r²SCAN+rVV10 gives PdNiSn4 [P4/mmm] an E<sub>form</sub> of -0.27 eV atom⁻¹.

LDA predicts that hexagonal InCaGe [P6<sub>3</sub>/mmc, hexagonal] has an E<sub>form</sub> of -0.43 eV atom⁻¹.